| crystal | symmetry | method | remark | result |
|---|---|---|---|---|
| W on top of SiGe(100) | - | DFT-r2SCAN | - | interface energy 1.76 J/m² |
| GaGeTe/MoSeS vdW heterojunction | - | r²SCAN+rVV10 | - | binding energy 15.3 meV/Å²; spacing 3.58 Å; interface dipole -0.162 eV |
| SrHCl(001) on MoSe₂(0001), coincidence cell 2 | - | r²SCAN+rVV10 | - | work of separation 0.237 J/m²; shortest distance across 3.49 Å; interface dipole -0.0715 eV |
| ZnGa₂O₄(111) on a 6H SiC(0001)B substrate | - | r²SCAN+rVV10 with HSE06 band edges | - | valence offset (film less substrate) -3.91 eV; conduction offset (film less substrate) -2.41 eV |
| P4/nmm LiOH(001) on P4/nmm BiOCl(001) | - | r²SCAN+rVV10 | - | work of separation 0.175 J/m²; shortest distance across 2.48 Å; interface dipole -0.0531 eV |
| Fm-3m HoAs(100) on P4/nmm LaCuOSe(102) | - | r²SCAN+rVV10 | this method failed a lab check: work of separation | work of separation 1.34 J/m² |
| Fm-3m Ag(111) on Fm-3m K2O(111) | - | r²SCAN+rVV10 | - | shortest distance across 3.21 Å; interface dipole 2.37 eV |
| P63/mmc La(0001) on Fm-3m InTe(111) | - | r²SCAN+rVV10 | - | work of separation 1.96 J/m²; shortest distance across 2.94 Å; contact potential -1.60 eV |
| Ta(110) on Sr₄P₂O(001), coincidence cell 3 | - | r²SCAN+rVV10 | this method failed a lab check: work of separation | work of separation 1.50 J/m² |
| CaO₂(001) on a PbSe(100) substrate | - | r²SCAN+rVV10 with HSE06 band edges | - | valence offset (film less substrate) -2.15 eV; conduction offset (film less substrate) 2.65 eV |
| R-3m KNdS2(10-14) on F-43m GaAs(110) | - | r²SCAN+rVV10 | - | work of separation 0.525 J/m²; shortest distance across 2.40 Å; interface dipole -0.921 eV |
| Dy₂O₃(110) on an InGaAs₂(100) [zincblende (110)] substrate, coincidence cell 2 | - | r²SCAN+rVV10 with HSE06 band edges | 4f levels left out | valence offset (film less substrate) -2.77 eV; conduction offset (film less substrate) 2.17 eV |
| HgCdTe₂(001) [zincblende (100)] on CaMg₂Bi₂(101̄1) | - | r²SCAN+rVV10 | - | work of separation 0.490 J/m²; shortest distance across 2.83 Å; interface dipole 0.592 eV |
| Xe(110) on an InS(101) substrate | - | r²SCAN+rVV10 with HSE06 band edges | - | valence offset (film less substrate) -2.37 eV; conduction offset (film less substrate) 2.71 eV |
| CuAlTe₂(001) contacted by Al(100), coincidence cell 3 | - | r²SCAN+rVV10 with HSE06 band edges | this method failed a lab check: a barrier's change between two metals on one substrate | electron barrier 1.50 eV; hole barrier 0.607 eV |
| orthorhombic BaTe₂O₆ | Cmcm | DFT-r2SCAN | - | work of adhesion to Ag(001) by r2SCAN 0.08 J/m²; energy of the interface with Ag(001) by r2SCAN 1.62 J/m²; wetting ratio with Ag(001) by r2SCAN 0.04 |